DFT results

Mo$_2$Ga$_2$C (molybdenum gallium carbide) [P6$_3$/mmc] by DFT-r2SCAN => nearest neighbours (Mo–C) 2.11 Å, nearest neighbours (Ga–Ga) 2.45 Å
Ba$_3$Zr$_2$MoO$_9$ (barium zirconium molybdenum oxide) [C2/m] by r²SCAN+U => nearest neighbours (Mo–O) 2.02 Å, nearest neighbours (Zr–O) 2.07 Å, nearest neighbours (Ba–O) 2.89 Å
Ba$_3$MgGeN$_4$ [Pnna] by DFT-r2SCAN => nearest neighbours (Ge–N) 1.90 Å, nearest neighbours (Mg–N) 2.12 Å, nearest neighbours (Ba–N) 2.72 Å
CoFeO(PO$_4$) [Pnma] by r²SCAN+U => nearest neighbours (P–O) 1.52 Å, nearest neighbours (Fe–O) 1.89 Å, nearest neighbours (Co–O) 2.06 Å
Li$_3$UO$_4$ (lithium uranium oxide) [I4/mmm] by r²SCAN+U => nearest neighbours (U–O) 2.01 Å, nearest neighbours (Li–O) 2.09 Å
BaSrMgP$_2$ (barium strontium magnesium phosphide) [Cmc2$_1$] by r²SCAN+rVV10 => nearest neighbours (Mg–P) 2.60 Å, nearest neighbours (Sr–P) 2.98 Å, nearest neighbours (Ba–P) 3.17 Å
Sr2Ru2O7 [Fd-3m] by DFT-r2SCAN => nearest neighbours (Ru–O) 1.96 Å, nearest neighbours (Sr–O) 2.26 Å
Li$_2$SrTa$_2$O$_7$ (lithium strontium tantalum oxide) [I4/mmm] by DFT-r2SCAN => nearest neighbours (Ta–O) 1.87 Å, nearest neighbours (Li–O) 2.06 Å, nearest neighbours (Sr–O) 2.74 Å
ThCuPO [P4/nmm] by DFT-r2SCAN => nearest neighbours (Th–O) 2.39 Å, nearest neighbours (Cu–P) 2.40 Å
BiAlO$_3$ (bismuth aluminum oxide) [R3m] by DFT-r2SCAN => nearest neighbours (Al–O) 1.86 Å, nearest neighbours (Bi–O) 2.24 Å
LaF$_3$ (lanthanum fluoride) [P6$_3$cm] by DFT-r2SCAN => nearest neighbours (La–F) 2.40 Å
MgGa$_2$SnN$_4$ (magnesium gallium tin nitride) [I-42m] by DFT-r2SCAN => nearest neighbours (Ga–N) 1.97 Å, nearest neighbours (Mg–N) 2.06 Å, nearest neighbours (Sn–N) 2.06 Å
LaIrO3 [Pnma] by DFT-r2SCAN => nearest neighbours (Ir–O) 2.07 Å, nearest neighbours (La–O) 2.35 Å
ZnCo(PO$_4$)(OH) [P-1] by r²SCAN+U => nearest neighbours (H–O) 0.97 Å, nearest neighbours (P–O) 1.53 Å, nearest neighbours (Zn–O) 1.90 Å, nearest neighbours (Co–O) 2.07 Å
CuBSeS [I2$_1$2$_1$2$_1$] by DFT-r2SCAN => nearest neighbours (B–S) 1.95 Å, nearest neighbours (B–Se) 2.09 Å, nearest neighbours (Cu–S) 2.29 Å
BaZnB2O5 [C2] by DFT-r2SCAN => nearest neighbours (B–O) 1.36 Å, nearest neighbours (Zn–O) 1.95 Å, nearest neighbours (Ba–O) 2.71 Å